Computed values

## Mo4Se5S3 in Cm
r2SCAN+D3(BJ) results
mean interlayer distance: 6.407 Å

## WNbS₃Se in Cm, No. 8
PBE+D3(BJ) results
mean interlayer distance: 6.084 Å